WC predicts that Mo2AuC (space group R-3m) (on the lattice of Nb2AuC) has a computed band gap Eg of 0.0 eV.
DFT-r2SCAN gives BaScAgSe3 (space group #63) (at the lattice parameters of BaYAgSe3) a computed band gap Eg of 1.3 eV.
DFT-r2SCAN predicts that CuAl2-type Ta2Ni (+1% biaxial strain parallel to (100)) has a computed band gap Eg of 0.0 eV. Experimentally, unstrained Ta2Ni (C16, I4/mcm) has a band gap of 0 eV (a metal, no gap).
sX-LDA predicts that SrCuN (space group #131) has a computed band gap Eg of 0.8 eV.